Calculated properties

Calculations on HCl adsorbed on fluorinated anatase TiO2(001), with 4.7 terminal F per nm² (coverage 0.78 per nm², intact) with r²SCAN+rVV10 (remark: the real surface's reconstruction is left out) yield a minimum Cl-Ti distance between adsorbate Cl and surface Ti of 2.59 Å, a min. d(H···F), H-bond with the adsorbed molecule's Cl-H as the donor of 1.64 Å and a largest Cl-H bond length change, adsorbed minus free molecule of 0.057 Å.

With vdW-DF2, we obtain for atomic Cl adsorbed on TiN(111), with a full layer of O in the places of the next N, and H on one O in three (coverage 1.08 per nm²) (remark: an idealized termination; a bond of the surface opens) a minimum Cl-Ti distance between adsorbate Cl and surface Ti of 2.26 Å.

Calculations on HfCl4 on unpassivated TiC(100) (coverage 0.82 per nm², intact) with r²SCAN+rVV10 yield a minimum Cl-Ti distance between adsorbate Cl and surface Ti of 2.66 Å, a minimum Hf-C distance between adsorbate Hf and surface C of 2.09 Å and a largest Hf-Cl bond length change, adsorbed minus free molecule of 0.127 Å.